DFT results

Within r²SCAN+rVV10, the Bi2 Mg8 Te5(100) surface (I-4m2, No. 119) is found to have a specific surface energy of 0.53 J m⁻².

As3 Au5 Ge2 (P1, No. 1) was studied in r²SCAN+rVV10, where its atomic volume equals 20.4 Å^3/atom.

Within r2SCAN, Be1 Fe1 S2 (R3m, No. 160) (remark: the magnetic order is undecided) is found to have a net magnetization of 0.00 μ_B/atom.

In1 O5 Ru1 Ti2 (P2_1/c, No. 14) was studied in r²SCAN+U, where its enthalpy of formation equals -2.47 eV/atom.

Within r2SCAN, MnFeHfN3 (Pm) is found to have an enthalpy of formation of -0.91 eV/atom.

Be1 O5 Si2 (P-1, No. 2) was studied in r²SCAN+rVV10, where its B0 equals 93 GPa.

Within r2SCAN, Ti3B (Pmn21) is found to have a calculated density of 4.58 g/cc, a formation energy with respect to competing phases of 13 meV per atom, an atomization energy per atom of 5.49 eV/atom and a density of states at the Fermi level of 0.66 per eV per atom.

Li1 Na1 S1 (P6_3/mmc, No. 194) was studied in r²SCAN+rVV10, where its net magnetization equals 0.00 μ_B/atom.

Ca4P2Te (I-42d) was studied in HSE06, where its computed bandgap equals 2.41 eV.

Within r²SCAN+rVV10, Cu1 Ge3 Pt3 Sn1 (Pm, No. 6) is found to have an enthalpy of formation of -0.33 eV/atom.

Within r²SCAN+rVV10 fit to orders, Bi4 Fe2 O9 (P1, No. 1) (transition: Néel) is found to have a Curie-Weiss temperature from energy mapping of -1780 K.

Ca2 Na1 O14 Os4 Y1 (C2, No. 5) was studied in r²SCAN+U, where its computed minimum direct energy gap equals 0.52 eV.

Ag2 In1 Zn1 (Pmmn, No. 59) was studied in r²SCAN+rVV10, where its atomic volume equals 17.4 Å^3/atom.

Within r2SCAN, CuIn2Ge2N5 (Cmc21) is found to have a net magnetization of 0.00 μ_B/atom.

Within r2SCAN, MgGa2GeN4 (I-42m) is found to have an enthalpy of formation of -0.67 eV/atom.

Ti4Mn2SiC5 (P63/mmc) was studied in r2SCAN, where its atomic volume equals 10.3 Å^3/atom.